DFT results

r2SCAN+rVV10 predicts that La3MnGaSe7 in P63 has a √⟨u_c²⟩ of La at 298 K of 0.108 angstrom, a r.m.s. amplitude of thermal vibration of La transverse to the c-axis at T = 298 K of 0.095 angstrom, a √⟨u_c²⟩ of Mn at 298 K of 0.107 angstrom, a r.m.s. amplitude of thermal vibration of Mn transverse to the c-axis at T = 298 K of 0.109 angstrom, a √⟨u_c²⟩ of Ga at 298 K of 0.088 angstrom and a r.m.s. amplitude of thermal vibration of Ga transverse to the c-axis at T = 298 K of 0.105 angstrom. DFT (r2SCAN) gives barium yttrium iridium oxide (Ba₃YIr₂O₉) in P6₃/mmc a √⟨u_c²⟩ of Ba at 298 K of 0.102 angstrom, a r.m.s. amplitude of thermal vibration of Ba transverse to the c-axis at T = 298 K of 0.090 angstrom, a √⟨u_c²⟩ of Y at 298 K of 0.060 angstrom, a r.m.s. amplitude of thermal vibration of Y transverse to the c-axis at T = 298 K of 0.063 angstrom, a √⟨u_c²⟩ of Ir at 298 K of 0.053 angstrom and a r.m.s. amplitude of thermal vibration of Ir transverse to the c-axis at T = 298 K of 0.058 angstrom.